DFT results

MgMo2O6Ti (Imm2, no. 44) by r²SCAN+U with spin-orbit coupling -> magnetic canting angle θ 3.29 deg, weak ferromagnetic moment per magnetic atom 0.165 μB
calcite-type BFeO3 (R-3c, no. 167) by r²SCAN with spin-orbit coupling -> magnetic canting angle θ 0.89 deg, weak ferromagnetic moment per magnetic atom 0.074 μB
MnO3Ti-II by r²SCAN+U with spin-orbit coupling -> magnetic canting angle θ 0.07 deg, weak ferromagnetic moment per magnetic atom 0.006 μB
orthorhombic perovskite CrO3Sc by r²SCAN+U with spin-orbit coupling -> magnetic canting angle θ 1.86 deg, weak ferromagnetic moment per magnetic atom 0.095 μB
perovskite CdO3Tc by r²SCAN with spin-orbit coupling -> magnetic canting angle θ 1.23 deg, weak ferromagnetic moment per magnetic atom 0.053 μB